Calculated properties

Task: estimate the r²SCAN+rVV10 result for diethyl sulfide adsorbed on amorphous SiO2 with 4.1 OH/nm² (A = 1.45 nm² per cell) (remark: one patch of a glass that a learned potential made; the slab has a lower form).
Answer: d_min(S_molecule–H_surface) 2.28 Å and total Bader charge of the adsorbed molecule 0.10 e